We ran MS1 on Ga2SnSi3O11 in P1 (remark: doubtful) and found that its hole mass (harmonic mean over directions) is 6.114 m_e.
When Cs2SnBr4I2 in I4/mmm, tetragonal is calculated with r2SCAN (remark: doubtful), the hole mass (harmonic mean over directions) is 1.039 m_e.
We ran OFR2 on KY2NbO6 in R3, rhombohedral (remark: doubtful) and found that its hole mass (harmonic mean over directions) is 2.547 m_e.
We ran LDA on Al4GaN3O3 in Pmm2, orthorhombic (remark: doubtful) and found that its hole mass (harmonic mean over directions) is 2.313 m_e.